According to r2SCAN+rVV10, an AgCuAl₄(112̄0) slab [P3m1] (7.1 Å film) (remark: doubtful) has a DOS within ~0.2 eV of EF of 0.337 states/eV per atom.
According to PBEsol, VTa2Si2 [P4/mbm] has an average volume per atom of 14.7 Å^3/atom.
According to mBEEF, YAg₆Al₄ [P6̄m2] has a DOS within ~0.4 eV of EF of 0.327 states/eV per atom.
At the PBEsol level, BaAu2AlSn [P4/nmm] (remark: doubtful: it relaxed to a cell whose proportions differ from the given one's by over 8%) shows a DOS within ~0.4 eV of EF of 0.487 states/eV per atom.